First-principles data

When Ba2PtFeZn6 [Fm-3m] is calculated with TASK (remark: doubtful), the density of states within about 0.2 eV of the Fermi level is 0.456 states/eV per atom.
When W2MoGe2Si4 [Fmm2] (+4.5% shear strain between [001] and [100]) is calculated with SCAN, the density of states within about 0.2 eV of the Fermi level is 0.104 states/eV per atom, the energy relative to the unstrained cell is 13.04 meV/atom and the shear stress is 6.743 GPa.
We ran rev-vdW-DF2 on SnVMoS6 [No. 156] (pressure: 3 GPa) and found that its density of states within about 0.2 eV of the Fermi level is 0.320 states/eV per atom, its spin polarisation near the Fermi level is 21.46 % and its largest spin moment on one atom is 0.963 μB.
We ran r²SCAN on Zr2IrNi [No. 38] (with the lattice vectors of Zr2CoNi) and found that its density of states within about 0.2 eV of the Fermi level is 0.683 states/eV per atom and its mean Fermi velocity is 3.690 10⁵ m/s.